We ran DFT (PBEsol) on Fe4Pt4Pd2MnNi5 in P2/m and found that its formation energy per atom is -0.10 eV/atom.
We ran r2SCAN+rVV10 on the Zr-Ni-Cu-Ga compound Zr2Ni3CuGa2 in P3m1 (remark: doubtful: it includes the strain energy of another functional's geometry) and found that its formation energy per atom is -0.56 eV/atom.
We ran DFT (PBEsol) on the Ba-Ag-Hg-Ga compound Ba2Ag3HgGa6 in P-6m2 and found that its formation energy per atom is -0.30 eV/atom.
We ran DFT (PBEsol) on perovskite gadolinium chromite (remark: not the ground state) and found that its formation energy per atom is -2.82 eV/atom.
We ran PET-MAD-S 1.6 (machine-learned potential) on NbMoAs2 in Pc and found that its formation energy per atom is -0.52 eV/atom.
When hafnium zirconium nitride (Hf2Zr3N4) in P-3m1 is calculated with r2SCAN+SOC (remark: doubtful: it includes the strain energy of another functional's geometry), the formation energy per atom is -1.73 eV/atom.
We ran DFT (PBEsol) on Sr2La2CoTe2O12 in R-3 and found that its formation energy per atom is -2.22 eV/atom.
When vanadium molybdenum boride (V2MoB4) in Immm is calculated with r2SCAN meta-GGA, the formation energy per atom is -0.71 eV/atom.
When the Nb-Mn-Fe-Al compound Nb2Mn2FeAl in Cmcm is calculated with MS1 (remark: doubtful: it includes the strain energy of another functional's geometry), the formation energy per atom is -0.21 eV/atom.
When Y4Ge2N in I4/mmm is calculated with SevenNet-0 (machine-learned potential), the formation energy per atom is -1.08 eV/atom.
When an ultrathin sheet of PbCdBr2I2 in C2/m (1 ML) is calculated with r2SCAN+D3(BJ), the formation energy per atom is -1.03 eV/atom.
We ran r2SCAN meta-GGA on the Ni-In-Au-Zn compound Ni8InAu3Zn4 in Immm and found that its formation energy per atom is -0.10 eV/atom.
When MgMo2Ni2Rh in I4mm is calculated with r2SCAN meta-GGA, the formation energy per atom is -0.08 eV/atom.
When Al2Se2S3 in C2/m is calculated with HSE06+D3(BJ), the formation energy per atom is -0.73 eV/atom.
We ran MS-PBEl on Ca3PdGa3Ge2 in P-62m (remark: doubtful: it includes the strain energy of another functional's geometry) and found that its formation energy per atom is -0.62 eV/atom.
We ran r2SCAN meta-GGA on MgLa2Pt2Al3 in Cm and found that its formation energy per atom is -0.93 eV/atom.
We ran HSE06 hybrid DFT on the Y-Rh-Sn compound YRh2Sn in I4/mmm (remark: doubtful: it includes the strain energy of another functional's geometry) and found that its formation energy per atom is -1.02 eV/atom.
We ran r2SCAN meta-GGA on Sn2Ge8S2TeSe7 in Pm (remark: doubtful: it includes the strain energy of another functional's geometry) and found that its formation energy per atom is -0.18 eV/atom.
When potassium rubidium lead chloride (KRb2Pb2Cl8) in P-1 is calculated with MACE-MPA-0 (machine-learned potential) (remark: doubtful), the formation energy per atom is -1.58 eV/atom.
We ran DFT-LDA on the Y-Cu-Al compound Y2CuAl3 in Cm (remark: doubtful: it includes the strain energy of another functional's geometry) and found that its formation energy per atom is -0.47 eV/atom.
When barium iridium platinum germanide (Ba2IrPtGe) in P4/nmm is calculated with r2SCAN meta-GGA, the formation energy per atom is -0.73 eV/atom.
We ran r2SCAN+rVV10 on palladium nickel nitride (Pd2Ni6N) in Fm-3m and found that its formation energy per atom is 0.05 eV/atom.
We ran r2SCAN+rVV10 on V2Se5 in Pmmn (remark: doubtful: it includes the strain energy of another functional's geometry) and found that its formation energy per atom is -0.41 eV/atom.
When vanadium(III) oxyfluoride (VOF) in P41212 is calculated with r2SCAN+D3(BJ), the formation energy per atom is -2.93 eV/atom.